When a (011)-oriented surface of MnFe4Ga (P-1) is calculated with DFT-r2SCAN, the work function Φ is 4.17 eV.

When a (110)-oriented surface of Fe2Co (I4/mmm) is calculated with DFT-r2SCAN, the work function Φ is 4.88 eV.

We ran DFT-r2SCAN on a (110)-oriented surface of La2RuN3 (Immm) and found that its work function Φ is 3.33 eV.

We ran DFT-r2SCAN on a (10-2)-oriented surface of triclinic Mn4Al11 and found that its work function Φ is 4.19 eV.

We ran DFT-r2SCAN on a (130)-oriented surface of Nb4BeC2 (Cmcm) and found that its work function Φ is 4.27 eV.

We ran DFT-r2SCAN on the (111) surface of YAu3Ga2 (Pnma) and found that its work function Φ is 4.20 eV.

When a (301)-oriented surface of MoPd8 (I4/mmm) is calculated with DFT-r2SCAN, the work function Φ is 5.02 eV.

When a (211)-oriented surface of Ca3ZnO (Pm-3m) is calculated with DFT-r2SCAN, the work function Φ is 2.79 eV.

We ran DFT-r2SCAN on the (01-12) surface of Y4Cd3In (R-3m) and found that its work function Φ is 3.41 eV.

When a (001)-oriented surface of V3B4 (Immm) is calculated with DFT-r2SCAN, the work function Φ is 3.93 eV.

We ran r2SCAN+rVV10 on a (0001)-oriented surface of NiAgBi2 (P-3m1) (non-spin-polarized) and found that its work function Φ is 3.89 eV.

When a (321)-oriented surface of Zr2Ir (I4/mcm) is calculated with DFT-r2SCAN, the work function Φ is 3.65 eV.

When a (20-1)-oriented surface of Sc2Zr (C2/m) is calculated with DFT-r2SCAN, the work function Φ is 3.89 eV.

We ran DFT-r2SCAN on a (010)-oriented surface of Ti3Mo3B4 (Amm2) and found that its work function Φ is 3.82 eV.

We ran r2SCAN+rVV10 on a (001)-oriented surface of InSbTe3 (P2_1/m) and found that its work function Φ is 5.00 eV.

We ran DFT-r2SCAN on a (114)-oriented surface of Ni2MnGa (I4/mmm) and found that its work function Φ is 4.40 eV.

When a (211)-oriented surface of TbZn (Pm-3m) is calculated with DFT-PBEsol, the work function Φ is 3.31 eV.

When a (100)-oriented surface of CsCl-type TiOs is calculated with DFT-r2SCAN, the work function Φ is 3.24 eV.

We ran DFT-PBEsol on a (310)-oriented surface of Ti3Zn2N (P4_132) and found that its work function Φ is 4.03 eV.

When a (321)-oriented surface of Y12Ni6Pb (Im-3) (non-spin-polarized) is calculated with DFT-PBEsol, the work function Φ is 3.29 eV.

We ran DFT-r2SCAN on the (231) surface of NiPt4 (I4/m) and found that its work function Φ is 5.26 eV.

When a (110)-oriented surface of Ti2MnCu (Fm-3m) (non-spin-polarized) is calculated with DFT-r2SCAN, the work function Φ is 4.26 eV.

When a (130)-oriented surface of Sm4InS2 (Cmcm) is calculated with r2SCAN+rVV10, the work function Φ is 3.17 eV.

We ran DFT-r2SCAN on a (201)-oriented surface of CoSeS (P2_13) and found that its work function Φ is 5.16 eV.

We ran DFT-r2SCAN on the (110) surface of Cu4S3Br (Pmn21) and found that its work function Φ is 5.94 eV.

We ran DFT-r2SCAN on a (110)-oriented surface of Ti8C3N2 (C2/m) and found that its work function Φ is 3.27 eV.

When the (103) surface of TiV2C2 (Immm) is calculated with DFT-r2SCAN, the work function Φ is 4.16 eV.

We ran DFT-r2SCAN on a (211)-oriented surface of PdAl2 (Fm-3m) and found that its work function Φ is 4.19 eV.

We ran DFT-r2SCAN on a (116)-oriented surface of ZrTi2Al5 (I4/mmm) and found that its work function Φ is 4.20 eV.

When a (110)-oriented surface of Y5AlSe4 (I4/m) is calculated with DFT-r2SCAN, the work function Φ is 2.58 eV.

When a (112)-oriented surface of TaGa3 (I4/mmm) is calculated with DFT-r2SCAN, the work function Φ is 4.41 eV.

We ran DFT-r2SCAN on the (111) surface of MnGa2 (P4/mmm) and found that its work function Φ is 4.49 eV.